Simulation summary

crystal, system, theory, remark, result
amorphous SiO2 with 4.1 OH/nm², "reaction O-H* + Hf(MeCp)2Me2 → O-Hf(MeCp)2Me* + CH4 (Hf(MeCp)2Me2 = dimethylbis(methylcyclopentadienyl)hafnium), surface cell area 1.45 nm², p = 10 Pa", transition-state theory on optB88-vdW//r2SCAN+rVV10, r2SCAN+rVV10 missed its lab check on sticking probabilities; one patch of a glass that a learned potential made; the slab has a lower form, k_B T² d ln k/dT for the reaction from the adsorbed state at 250 °C 0.45 eV; log10[k(250 °C)/s⁻¹] for the adsorbed precursor state reacting 6.8; log10 of the reverse rate constant in s⁻¹ at 250 °C -10.7; log10 γ (γ = reaction probability per collision) at 250 °C -0.1
amorphous Si3N4 with 4.3 NH2 and 4.3 NH per nm², "reaction Ru(dmbd)(CO)3 → Ru(dmbd)(CO)2* + CO (Ru(dmbd)(CO)3 = tricarbonyl(2,3-dimethylbutadiene)ruthenium) at a full inhibitor layer of butanal (bound by butanal → C4H8O*; 0.9 per nm²), 1.16 nm² cell, gas at 10 Pa", transition-state theory on rev-vdW-DF2//r2SCAN+rVV10, "not checked against measurements; from a constrained structure, not a true saddle; its edge-sharing tetrahedra may be unusually reactive; one patch of a glass that a learned potential made; the constraint may raise the top; the slab has a lower form; the true top may be higher; with estimated vibrations", k_B T² d ln k/dT for the reaction from the adsorbed state at 250 °C 1.97 eV; log10[k(250 °C)/s⁻¹] for the adsorbed precursor state reacting -4.8; log10 γ (γ = reaction probability per collision) at 250 °C -17.8
bare Ru(0001), "reaction Hf(OtBu)4 → C16H35HfO4* + H* (by C-H scission; Hf(OtBu)4 = tetrakis(tert-butoxo)hafnium) at a full inhibitor layer of butanethiol (bound by BuSH → C4H9S* + ½ H2; 5.7 per nm²), 1.57 nm² cell, gas at 10 Pa", transition-state theory on r2SCAN+rVV10, "not checked against measurements; from a constrained structure, not a true saddle; the inhibitors move aside, over an unknown barrier; with estimated vibrations", k_B T² d ln k/dT for the reaction from the adsorbed state at 250 °C 4.42 eV; log10 of the attempt frequency for reaction from the adsorbed state in s⁻¹ at 250 °C 11.4; log10[k(250 °C)/s⁻¹] for the adsorbed precursor state reacting -31.2; log10 γ (γ = reaction probability per collision) at 250 °C -45.6